* tetragonal (P42/nmc) phase of HfO$_2$ doped with Eu on 12.5% of cation sites, with 3.12% of the O sites vacant for charge compensation, stress-free, one quasi-random Hf28Eu4O62 cell: r²SCAN (remark: not checked against measurements; the tetragonal cell is distorted, and is tetragonal only on average) pseudocubic short-axis length 5.137 Å, pseudocubic lattice parameter b$_{pc}$, with a$_{pc}$ ≤ b$_{pc}$ ≤ c$_{pc}$ 5.138 Å, largest pseudocubic lattice parameter 5.158 Å
* reactant complex of the gas-phase protolysis Cu(acac)2 + HCOOH → Cu(HCOO)(acac) + Hacac, doublet; Hacac: acetylacetone (enol), acac: acetylacetonate: PW6B95-D3(BJ)//ωB97X-D3(BJ) (remark: not checked against measurements) enthalpy change from the free reactants at 298 K -48.5 kJ/mol
* bare (0001) face of cobalt, reaction AcOH → OAc* + H* (by O-H scission; AcOH = acetic acid), 0.84 nm² cell: optB88-vdW//r2SCAN+rVV10 (remark: not checked against measurements) E(adsorbed products) − E(separated reactants), with the surface annealed -1.46 eV
* bare Cu(111), bis(ethylcyclopentadienyl)ruthenium adsorbed on a full inhibitor layer of 1-octanethiol (bound by OctSH → C8H17S* + ½ H2; 6.1 per nm²), less one molecule per cell,, 1.48 nm² cell: r2SCAN+rVV10 nearest-neighbor distance from the molecule's C to inhibitor H 2.61 Å, z(Ru, precursor) − z(top heavy atom, undisturbed layer) 2.3 Å, net Bader charge of the adsorbed molecule 0.01 e
* rock-salt TiN in Fm-3m, B migration by the interstitial mechanism, path: the lowest for long-range travel: RPBE (remark: not checked against measurements) E$_{mig}$ 1.06 eV
* freestanding (101)-oriented Hf$_{0.5}$Zr$_{0.5}$O$_2$ thin film 6 cation layers thick, cut from the ferroelectric orthorhombic Pca2_1 phase, polar axis c, Hf and Zr in alternate planes, with 1 × (OH⁻ added on the positive face and H⁺ added on the negative face) per 37 Å² cell: one-shot HSE06 on r2SCAN+rVV10 orbitals and geometries (remark: not checked against measurements; sensitive to the arrangement of H; the k-mesh can miss a band edge) ionisation energy of the positively polarised face 6.98 eV, ionisation potential at the negatively polarised face 6.95 eV, electron affinity of the positive polar surface 1.44 eV, electron affinity of the negative polar surface 1.40 eV, calculated band gap (counting any surface states) 5.5 eV
* diamond cubic Si in Fd-3m, In on Si's site next to interstitial C, charge 0, spin 1/2, about Cs symmetry, nucleus: Si with 4 Si at 2.33 to 2.36 Å, 3.16 Å from the atom with the most spin, mean of 2 alike: DD-PBE0 on HSE06 geometries (remark: sensitive to the k-mesh) site spin magnetisation (Voronoi-cell integration) 0.036 electrons
* low quartz (SiO$_2$), complex of Ge substituting for Si and C substituting for O, charge 0, C1 symmetry: PBEsol at r2SCAN's lattice C-Si bond distance at the defect site 1.801 Å